First-principles data

Al-substituted polar orthorhombic Hf0.5Zr0.5O2 with Al on 6.25% of cation sites and 1.56% of the O sites vacant to compensate it, (001) film at +2% biaxial strain, one quasi-random Hf15Zr15Al2O63 cell, single domain, axis 1 the long one and 3 along the polarization as counted from fluorite; DFT-PBEsol (remark: not checked against measurements); elastic modulus C11 214 GPa; elastic modulus C22 339 GPa; elastic modulus C33 346 GPa; elastic modulus C23 113 GPa; elastic modulus C13 72 GPa; elastic modulus C12 64 GPa
cerium-doped HfO2 in the polar Pca2_1 phase, Ce on 6.25% of cation sites, (111) film at -2% biaxial strain, one quasi-random Hf30Ce2O64 cell, single domain, axis 1 the long one and 3 along the polarization as counted from fluorite; DFT-r2SCAN (remark: not checked against measurements); elastic modulus C11 422 GPa; elastic modulus C22 424 GPa; elastic modulus C33 412 GPa; elastic modulus C23 148 GPa; elastic modulus C13 137 GPa; elastic modulus C12 174 GPa
Al0.75Sc0.25N (wurtzite), Y content 16.7% of cation sites, (0001) film at -1% biaxial strain, one quasi-random Al28Sc12Y8N48 cell, single domain; r²SCAN+rVV10 (remark: not checked against measurements); elastic modulus C11 268 GPa; elastic modulus C12 149 GPa; elastic modulus C13 130 GPa; elastic modulus C33 209 GPa; elastic modulus C44 82 GPa
GaN (wurtzite), Lu content 41.7% of cation sites, stress-free, one quasi-random Ga28Lu20N48 cell, single domain; DFT-PBEsol (remark: not checked against measurements); elastic modulus C11 234 GPa; elastic modulus C12 125 GPa; elastic modulus C13 118 GPa; elastic modulus C33 188 GPa; elastic modulus C44 63 GPa
AlN (wurtzite), La content 8.33% of cation sites, (0001) film at -2% biaxial strain, one quasi-random Al44La4N48 cell, single domain; r²SCAN+rVV10 (remark: not checked against measurements); elastic modulus C11 365 GPa; elastic modulus C12 163 GPa; elastic modulus C13 115 GPa; elastic modulus C33 378 GPa; elastic modulus C44 90 GPa
wurtzite GaN with Mg on 16.7% of the cation sites and Zr on 16.7% of the cation sites, stress-free, one quasi-random Ga32Mg8Zr8N48 cell, single domain; DFT-PBEsol (remark: not checked against measurements); elastic modulus C11 266 GPa; elastic modulus C12 126 GPa; elastic modulus C13 107 GPa; elastic modulus C33 230 GPa; elastic modulus C44 72 GPa
wurtzite AlN with 12.5% Zn and 12.5% Hf on the cation sublattice, stress-free, one quasi-random Al36Zn6Hf6N48 cell, single domain; r²SCAN+rVV10 (remark: not checked against measurements); elastic modulus C11 343 GPa; elastic modulus C12 147 GPa; elastic modulus C13 123 GPa; elastic modulus C33 274 GPa; elastic modulus C44 102 GPa
GaN (wurtzite), Lu content 25% of cation sites, stress-free, one quasi-random Ga36Lu12N48 cell, single domain; r²SCAN+rVV10 (remark: not checked against measurements); elastic modulus C11 281 GPa; elastic modulus C12 136 GPa; elastic modulus C13 119 GPa; elastic modulus C33 260 GPa; elastic modulus C44 76 GPa
Ga0.75Sc0.25N (wurtzite), Gd content 12.5% of cation sites, stress-free, one quasi-random Ga30Sc12Gd6N48 cell, single domain; DFT-r2SCAN (remark: not checked against measurements); elastic modulus C11 250 GPa; elastic modulus C12 135 GPa; elastic modulus C13 117 GPa; elastic modulus C33 205 GPa; elastic modulus C44 73 GPa
Sr-substituted polar orthorhombic Hf0.5Zr0.5O2 with Sr on 3.12% of cation sites and 1.56% of the O sites vacant to compensate it, (001) film at 0% biaxial strain, one quasi-random Zr16Hf15SrO63 cell, single domain, axis 1 the long one and 3 along the polarization as counted from fluorite; DFT-r2SCAN (remark: not checked against measurements); elastic modulus C11 353 GPa; elastic modulus C22 377 GPa; elastic modulus C33 376 GPa; elastic modulus C23 123 GPa; elastic modulus C13 106 GPa; elastic modulus C12 135 GPa
wurtzite GaN with 16.7% Zn and 16.7% Si on the cation sublattice, (0001) film at +2% biaxial strain, one quasi-random Ga32Zn8Si8N48 cell, single domain; DFT-PBEsol (remark: not checked against measurements); elastic modulus C11 301 GPa; elastic modulus C12 98 GPa; elastic modulus C13 89 GPa; elastic modulus C33 336 GPa; elastic modulus C44 91 GPa
wurtzite Al0.67Sc0.33N with Ga on 8.33% of the cation sites, stress-free, one quasi-random Al28Sc16Ga4N48 cell, single domain; DFT-HSE06 (remark: not checked against measurements); elastic modulus C11 312 GPa; elastic modulus C12 149 GPa; elastic modulus C13 132 GPa; elastic modulus C33 211 GPa; elastic modulus C44 101 GPa
wurtzite AlN with 8.33% Zn and 8.33% Hf on the cation sublattice, stress-free, one quasi-random Al40Zn4Hf4N48 cell, single domain; DFT-PBEsol (remark: not checked against measurements); elastic modulus C11 338 GPa; elastic modulus C12 140 GPa; elastic modulus C13 115 GPa; elastic modulus C33 297 GPa; elastic modulus C44 98 GPa
polar orthorhombic (Pca21) HfO2 with Mg on 6.25% of the cation sites and Ta on 12.5% of the cation sites, stress-free, one quasi-random Hf26Ta4Mg2O64 cell, single domain, axis 1 the long one and 3 along the polarization as counted from fluorite; DFT-r2SCAN (remark: not checked against measurements); elastic modulus C11 333 GPa; elastic modulus C22 397 GPa; elastic modulus C33 393 GPa; elastic modulus C23 124 GPa; elastic modulus C13 88 GPa; elastic modulus C12 126 GPa
Gd-substituted polar orthorhombic Hf0.5Zr0.5O2 with Gd on 6.25% of cation sites and 1.56% of the O sites vacant to compensate it, (111) film at +1% biaxial strain, one quasi-random Hf15Zr15Gd2O63 cell, single domain, axis 1 the long one and 3 along the polarization as counted from fluorite; DFT-r2SCAN (remark: not checked against measurements); elastic modulus C11 315 GPa; elastic modulus C22 371 GPa; elastic modulus C33 370 GPa; elastic modulus C23 117 GPa; elastic modulus C13 91 GPa; elastic modulus C12 118 GPa
wurtzite AlN with Mg on 8.33% of the cation sites and Si on 8.33% of the cation sites, (0001) film at 0% biaxial strain, one quasi-random Al40Mg4Si4N48 cell, single domain; DFT (LDA) (remark: not checked against measurements); elastic modulus C11 380 GPa; elastic modulus C12 140 GPa; elastic modulus C13 111 GPa; elastic modulus C33 349 GPa; elastic modulus C44 111 GPa
AlN (wurtzite), Y content 8.33% of cation sites, (0001) film at -1% biaxial strain, one quasi-random Al44Y4N48 cell, single domain; DFT (LDA) (remark: not checked against measurements); elastic modulus C11 362 GPa; elastic modulus C12 157 GPa; elastic modulus C13 125 GPa; elastic modulus C33 339 GPa; elastic modulus C44 98 GPa
polar orthorhombic (Pca21) HfO2 with Y on 6.25% of the cation sites, Gd on 6.25% of the cation sites and compensating vacancies on 3.12% of the O sites, stress-free, one quasi-random Hf28Y2Gd2O62 cell, single domain, axis 1 the long one and 3 along the polarization as counted from fluorite; DFT-PBEsol (remark: not checked against measurements); elastic modulus C11 333 GPa; elastic modulus C22 366 GPa; elastic modulus C33 370 GPa; elastic modulus C23 130 GPa; elastic modulus C13 114 GPa; elastic modulus C12 144 GPa
polar orthorhombic ZrO2 (Pca21) with clustered Ce dopants on 12.5% of the cation sites, stress-free, Zr28Ce4O64 cell, single domain, axis 1 the long one and 3 along the polarization as counted from fluorite; DFT-PBEsol (remark: not checked against measurements); elastic modulus C11 337 GPa; elastic modulus C22 369 GPa; elastic modulus C33 362 GPa; elastic modulus C23 132 GPa; elastic modulus C13 118 GPa; elastic modulus C12 141 GPa
AlN (wurtzite), Sc content 27.1% of cation sites, (0001) film at 0% biaxial strain, one quasi-random Al35Sc13N48 cell, single domain; DFT-PBEsol (remark: not checked against measurements); elastic modulus C11 308 GPa; elastic modulus C12 145 GPa; elastic modulus C13 130 GPa; elastic modulus C33 218 GPa; elastic modulus C44 97 GPa
ZrO2 in the polar orthorhombic Pca2_1 structure doped with Si at 3.12% of cation sites and containing uncompensated O vacancies at 1.56% of O sites, stress-free, one quasi-random Zr31SiO63 cell, single domain, axis 1 the long one and 3 along the polarization as counted from fluorite; DFT (LDA) (remark: not checked against measurements); elastic modulus C11 384 GPa; elastic modulus C22 386 GPa; elastic modulus C33 357 GPa; elastic modulus C23 135 GPa; elastic modulus C13 127 GPa; elastic modulus C12 163 GPa
Al0.83Sc0.17N (wurtzite), In content 4.17% of cation sites, stress-free, one quasi-random Al38Sc8In2N48 cell, single domain; r²SCAN+rVV10 (remark: not checked against measurements); elastic modulus C11 342 GPa; elastic modulus C12 143 GPa; elastic modulus C13 124 GPa; elastic modulus C33 290 GPa; elastic modulus C44 104 GPa
wurtzite AlN with 12.5% Be and 12.5% Si on the cation sublattice, stress-free, one quasi-random Al36Be6Si6N48 cell, single domain; DFT (LDA) (remark: not checked against measurements); elastic modulus C11 401 GPa; elastic modulus C12 139 GPa; elastic modulus C13 111 GPa; elastic modulus C33 368 GPa; elastic modulus C44 118 GPa
wurtzite AlN with 16.7% Mg and 16.7% Zr on the cation sublattice, stress-free, one quasi-random Al32Mg8Zr8N48 cell, single domain; DFT (LDA) (remark: not checked against measurements); elastic modulus C11 300 GPa; elastic modulus C12 145 GPa; elastic modulus C13 127 GPa; elastic modulus C33 216 GPa; elastic modulus C44 94 GPa
wurtzite AlN with 4.17% Zn and 4.17% Ti on the cation sublattice, stress-free, one quasi-random Al44Zn2Ti2N48 cell, single domain; DFT-HSE06 (remark: not checked against measurements); elastic modulus C11 390 GPa; elastic modulus C12 142 GPa; elastic modulus C13 114 GPa; elastic modulus C33 358 GPa; elastic modulus C44 117 GPa
Sc,Ta-codoped polar orthorhombic HfO2 (Pca2₁) with 3.12% Sc and 3.12% Ta on the cation sites, stress-free, one quasi-random Hf30ScTaO64 cell, single domain, axis 1 the long one and 3 along the polarization as counted from fluorite; DFT (LDA) (remark: not checked against measurements); elastic modulus C11 429 GPa; elastic modulus C22 417 GPa; elastic modulus C33 402 GPa; elastic modulus C23 140 GPa; elastic modulus C13 134 GPa; elastic modulus C12 172 GPa
wurtzite AlN with Gd on 8.33% of the cation sites, (0001) film at +1% biaxial strain, one quasi-random Al44Gd4N48 cell, single domain; DFT (LDA) (remark: not checked against measurements); elastic modulus C11 333 GPa; elastic modulus C12 132 GPa; elastic modulus C13 117 GPa; elastic modulus C33 298 GPa; elastic modulus C44 106 GPa
Yb-substituted polar orthorhombic ZrO2 with Yb on 12.5% of cation sites and 3.12% of the O sites vacant to compensate it, stress-free, one quasi-random Zr28Yb4O62 cell, single domain, axis 1 the long one and 3 along the polarization as counted from fluorite; DFT (LDA) (remark: not checked against measurements; the polar phase is strongly distorted; the atoms moved further after the cell was relaxed, which leaves some stress); elastic modulus C11 317 GPa; elastic modulus C22 404 GPa; elastic modulus C33 377 GPa; elastic modulus C23 144 GPa; elastic modulus C13 99 GPa; elastic modulus C12 155 GPa
wurtzite AlN with 16.7% Ca and 16.7% Si on the cation sublattice, (0001) film at -2% biaxial strain, one quasi-random Al32Ca8Si8N48 cell, single domain; DFT (LDA) (remark: not checked against measurements); elastic modulus C11 330 GPa; elastic modulus C12 152 GPa; elastic modulus C13 112 GPa; elastic modulus C33 329 GPa; elastic modulus C44 80 GPa
AlN (wurtzite), Ga content 33.3% of cation sites, stress-free, one quasi-random Al32Ga16N48 cell, single domain; DFT (LDA) (remark: not checked against measurements); elastic modulus C11 385 GPa; elastic modulus C12 142 GPa; elastic modulus C13 107 GPa; elastic modulus C33 394 GPa; elastic modulus C44 107 GPa
GaN (wurtzite), Sc content 50% of cation sites, (0001) film at +1% biaxial strain, one quasi-random Ga24Sc24N48 cell, single domain; r²SCAN+rVV10 (remark: not checked against measurements); elastic modulus C11 262 GPa; elastic modulus C12 150 GPa; elastic modulus C13 129 GPa; elastic modulus C33 133 GPa; elastic modulus C44 91 GPa
Gd-substituted polar orthorhombic Hf0.5Zr0.5O2 with Gd on 12.5% of cation sites and 3.12% of the O sites vacant to compensate it, (001) film at 0% biaxial strain, one quasi-random Hf14Zr14Gd4O62 cell, single domain, axis 1 the long one and 3 along the polarization as counted from fluorite; DFT-r2SCAN (remark: not checked against measurements); elastic modulus C11 318 GPa; elastic modulus C22 369 GPa; elastic modulus C33 375 GPa; elastic modulus C23 129 GPa; elastic modulus C13 108 GPa; elastic modulus C12 135 GPa